First-principles data

formula; space group; system; method; remark; specific surface energy [J/m^2]
Nb2PtTe6; C2/m; (001) surface; r²SCAN+rVV10; -; 0.26
CoIn₈Tm₂; P4/mmm, tetragonal; (1 1 3) facet, no spin; DFT (PBEsol); -; 0.89
CuMnS₄Ti; Imma, orthorhombic; (0 1 3) facet; r2SCAN meta-GGA; -; 0.58
Ga₆Mg₅; Cmmm, orthorhombic; (1 5 1) facet; r2SCAN meta-GGA; -; 0.78
BNaO₈P₂Sr; Cc, monoclinic; (0 1 0) facet; r2SCAN meta-GGA; -; 0.50
B₄Mo₃TiV₂; Amm2, orthorhombic; (1 1 3) facet; r2SCAN meta-GGA; -; 3.42
Ba₂CuIO₂; P2₁/m, monoclinic; (0 0 1) facet; r2SCAN meta-GGA; -; 0.32
Al₂CaGe₂O₈; P-3, trigonal; (0001) facet, another cut; r2SCAN meta-GGA; may be polar; 2.39